Computed values

gas-phase reaction GaH2(OtBu) → GaH(OtBu) + H by a collision-limit estimate on ωB97M(2)//PBE0-D3(BJ) (remark: not checked against measurements) -> common logarithm of an upper bound on the high-pressure-limit rate constant in s⁻¹ at 200 °C -19.8, common logarithm of an upper bound on the high-pressure-limit rate constant in s⁻¹ at 300 °C -13.4, common logarithm of an upper bound on the high-pressure-limit rate constant in s⁻¹ at 400 °C -8.9
gas-phase reaction SiMe3(NMe2) → SiMe2(NMe2) + Me by a collision-limit estimate on PBE0-D3(BJ) (remark: not checked against measurements) -> common logarithm of an upper bound on the high-pressure-limit rate constant in s⁻¹ at 200 °C -21.6, common logarithm of an upper bound on the high-pressure-limit rate constant in s⁻¹ at 300 °C -14.6, common logarithm of an upper bound on the high-pressure-limit rate constant in s⁻¹ at 400 °C -9.7
gas-phase reaction GeMe3Et → GeMe3 + Et by a collision-limit estimate on ωB97M(2)//PBE0-D3(BJ) (remark: not checked against measurements) -> common logarithm of an upper bound on the high-pressure-limit rate constant in s⁻¹ at 200 °C -16.5, common logarithm of an upper bound on the high-pressure-limit rate constant in s⁻¹ at 300 °C -10.2, common logarithm of an upper bound on the high-pressure-limit rate constant in s⁻¹ at 400 °C -5.8
gas-phase reaction La(OSiMe3)3 → La(OSiMe3)2 + OSiMe3 by a collision-limit estimate on CCSD(T)//PBE0-D3(BJ) (remark: not checked against measurements) -> common logarithm of an upper bound on the high-pressure-limit rate constant in s⁻¹ at 200 °C -38.7, common logarithm of an upper bound on the high-pressure-limit rate constant in s⁻¹ at 300 °C -28.3, common logarithm of an upper bound on the high-pressure-limit rate constant in s⁻¹ at 400 °C -21.1
gas-phase reaction TiCp(OiPr)3 → TiCp(OiPr)2 + OiPr by a collision-limit estimate on r2SCAN-D4//PBE0-D3(BJ) (remark: not checked against measurements) -> common logarithm of an upper bound on the high-pressure-limit rate constant in s⁻¹ at 200 °C -20.3, common logarithm of an upper bound on the high-pressure-limit rate constant in s⁻¹ at 300 °C -13.2, common logarithm of an upper bound on the high-pressure-limit rate constant in s⁻¹ at 400 °C -8.3
gas-phase reaction MoF4 → MoF3 + F by a collision-limit estimate on r2SCAN-D4//PBE0-D3(BJ) (remark: not checked against measurements) -> common logarithm of an upper bound on the high-pressure-limit rate constant in s⁻¹ at 200 °C -33.5, common logarithm of an upper bound on the high-pressure-limit rate constant in s⁻¹ at 300 °C -24.7, common logarithm of an upper bound on the high-pressure-limit rate constant in s⁻¹ at 400 °C -18.5
gas-phase reaction Cu(NEtMe) → Cu + NEtMe by a collision-limit estimate on ωB97M(2)//PBE0-D3(BJ) (remark: not checked against measurements) -> common logarithm of an upper bound on the high-pressure-limit rate constant in s⁻¹ at 200 °C -5.9, common logarithm of an upper bound on the high-pressure-limit rate constant in s⁻¹ at 300 °C -2.1, common logarithm of an upper bound on the high-pressure-limit rate constant in s⁻¹ at 400 °C 0.7
gas-phase reaction MnCp(CO)2(N2) → MnCp(CO)(N2) + CO by a collision-limit estimate on r2SCAN-D4//PBE0-D3(BJ) (remark: not checked against measurements) -> common logarithm of an upper bound on the high-pressure-limit rate constant in s⁻¹ at 200 °C -4.3, common logarithm of an upper bound on the high-pressure-limit rate constant in s⁻¹ at 300 °C -0.2, common logarithm of an upper bound on the high-pressure-limit rate constant in s⁻¹ at 400 °C 2.6
gas-phase reaction [ZnMe(NEt2)]2 → 2 ZnMe(NEt2) by a collision-limit estimate on CCSD(T)//PBE0-D3(BJ) (remark: not checked against measurements) -> common logarithm of an upper bound on the high-pressure-limit rate constant in s⁻¹ at 200 °C 3.9, common logarithm of an upper bound on the high-pressure-limit rate constant in s⁻¹ at 300 °C 6.6, common logarithm of an upper bound on the high-pressure-limit rate constant in s⁻¹ at 400 °C 8.5
gas-phase reaction Sn(OEt)4 → Sn(OEt)3 + OEt by a collision-limit estimate on CCSD(T)//PBE0-D3(BJ) (remark: not checked against measurements) -> common logarithm of an upper bound on the high-pressure-limit rate constant in s⁻¹ at 200 °C -14.9, common logarithm of an upper bound on the high-pressure-limit rate constant in s⁻¹ at 300 °C -8.5, common logarithm of an upper bound on the high-pressure-limit rate constant in s⁻¹ at 400 °C -4.1
gas-phase reaction Nb(O)H3 → Nb(O)H2 + H by a collision-limit estimate on PBE0-D3(BJ) (remark: not checked against measurements) -> common logarithm of an upper bound on the high-pressure-limit rate constant in s⁻¹ at 200 °C -13.3, common logarithm of an upper bound on the high-pressure-limit rate constant in s⁻¹ at 300 °C -8.0, common logarithm of an upper bound on the high-pressure-limit rate constant in s⁻¹ at 400 °C -4.2
the gas-phase reaction AlH2(SH) → AlH2 + SH by a collision-limit estimate on r2SCAN-D4//PBE0-D3(BJ) (remark: not checked against measurements) -> common logarithm of an upper bound on the high-pressure-limit rate constant in s⁻¹ at 200 °C -26.1, common logarithm of an upper bound on the high-pressure-limit rate constant in s⁻¹ at 300 °C -18.6, common logarithm of an upper bound on the high-pressure-limit rate constant in s⁻¹ at 400 °C -13.3
gas-phase reaction Ni(MeCp)(allyl) → Ni(MeCp) + allyl by a collision-limit estimate on r2SCAN-D4//PBE0-D3(BJ) (remark: not checked against measurements) -> common logarithm of an upper bound on the high-pressure-limit rate constant in s⁻¹ at 200 °C -18.7, common logarithm of an upper bound on the high-pressure-limit rate constant in s⁻¹ at 300 °C -11.9, common logarithm of an upper bound on the high-pressure-limit rate constant in s⁻¹ at 400 °C -7.2
gas-phase reaction ZnCl → Zn + Cl by a collision-limit estimate on r2SCAN-D4//PBE0-D3(BJ) (remark: not checked against measurements) -> common logarithm of an upper bound on the high-pressure-limit rate constant in s⁻¹ at 200 °C -11.6, common logarithm of an upper bound on the high-pressure-limit rate constant in s⁻¹ at 300 °C -7.1, common logarithm of an upper bound on the high-pressure-limit rate constant in s⁻¹ at 400 °C -3.9
the gas-phase reaction SiH2 → SiH + H by a collision-limit estimate on PBE0-D3(BJ) (remark: not checked against measurements) -> common logarithm of an upper bound on the high-pressure-limit rate constant in s⁻¹ at 200 °C -17.5, common logarithm of an upper bound on the high-pressure-limit rate constant in s⁻¹ at 300 °C -11.6, common logarithm of an upper bound on the high-pressure-limit rate constant in s⁻¹ at 400 °C -7.5
gas-phase reaction TaMe5 → TaMe4 + Me by a collision-limit estimate on r2SCAN-D4//PBE0-D3(BJ) (remark: not checked against measurements) -> common logarithm of an upper bound on the high-pressure-limit rate constant in s⁻¹ at 200 °C -5.0, common logarithm of an upper bound on the high-pressure-limit rate constant in s⁻¹ at 300 °C -0.7, common logarithm of an upper bound on the high-pressure-limit rate constant in s⁻¹ at 400 °C 2.2
gas-phase reaction MoCl(OiPr)4 → MoCl(OiPr)3 + OiPr by a collision-limit estimate on ωB97M(2)//PBE0-D3(BJ) (remark: not checked against measurements) -> common logarithm of an upper bound on the high-pressure-limit rate constant in s⁻¹ at 200 °C -12.7, common logarithm of an upper bound on the high-pressure-limit rate constant in s⁻¹ at 300 °C -7.0, common logarithm of an upper bound on the high-pressure-limit rate constant in s⁻¹ at 400 °C -2.9
gas-phase reaction Pt(CO)3(py) → Pt(CO)2(py) + CO, py: pyridine by a collision-limit estimate on ωB97M-V//PBE0-D3(BJ) (remark: not checked against measurements) -> common logarithm of an upper bound on the high-pressure-limit rate constant in s⁻¹ at 200 °C 11.4, common logarithm of an upper bound on the high-pressure-limit rate constant in s⁻¹ at 300 °C 12.5
the gas-phase reaction [Cu(OAc)]2 → 2 Cu(OAc) by a collision-limit estimate on r2SCAN-D4//PBE0-D3(BJ) (remark: not checked against measurements) -> common logarithm of an upper bound on the high-pressure-limit rate constant in s⁻¹ at 200 °C -25.8, common logarithm of an upper bound on the high-pressure-limit rate constant in s⁻¹ at 300 °C -17.8, common logarithm of an upper bound on the high-pressure-limit rate constant in s⁻¹ at 400 °C -12.2
gas-phase reaction BMe2(OMe) → BMe(OMe) + Me by a collision-limit estimate on r2SCAN-D4//PBE0-D3(BJ) (remark: not checked against measurements) -> common logarithm of an upper bound on the high-pressure-limit rate constant in s⁻¹ at 200 °C -25.2, common logarithm of an upper bound on the high-pressure-limit rate constant in s⁻¹ at 300 °C -17.6, common logarithm of an upper bound on the high-pressure-limit rate constant in s⁻¹ at 400 °C -12.2
gas-phase reaction AlEt3(NCMe) → AlEt3 + MeCN, NCMe: acetonitrile by a collision-limit estimate on PBE0-D3(BJ) (remark: not checked against measurements) -> common logarithm of an upper bound on the high-pressure-limit rate constant in s⁻¹ at 200 °C 9.1, common logarithm of an upper bound on the high-pressure-limit rate constant in s⁻¹ at 300 °C 10.6, common logarithm of an upper bound on the high-pressure-limit rate constant in s⁻¹ at 400 °C 11.6
gas-phase reaction InMe → In + Me by a collision-limit estimate on PBE0-D3(BJ) (remark: not checked against measurements; spin-orbit coupling is treated only roughly) -> common logarithm of an upper bound on the high-pressure-limit rate constant in s⁻¹ at 200 °C -7.6, common logarithm of an upper bound on the high-pressure-limit rate constant in s⁻¹ at 300 °C -3.5, common logarithm of an upper bound on the high-pressure-limit rate constant in s⁻¹ at 400 °C -0.7
gas-phase reaction AsF3 → AsF2 + F by a collision-limit estimate on PBE0-D3(BJ) (remark: not checked against measurements) -> common logarithm of an upper bound on the high-pressure-limit rate constant in s⁻¹ at 200 °C -34.5, common logarithm of an upper bound on the high-pressure-limit rate constant in s⁻¹ at 300 °C -25.4, common logarithm of an upper bound on the high-pressure-limit rate constant in s⁻¹ at 400 °C -19.1
gas-phase reaction PMeCl2 → PCl2 + Me by a collision-limit estimate on r2SCAN-D4//PBE0-D3(BJ) (remark: not checked against measurements) -> common logarithm of an upper bound on the high-pressure-limit rate constant in s⁻¹ at 200 °C -11.1, common logarithm of an upper bound on the high-pressure-limit rate constant in s⁻¹ at 300 °C -6.0, common logarithm of an upper bound on the high-pressure-limit rate constant in s⁻¹ at 400 °C -2.4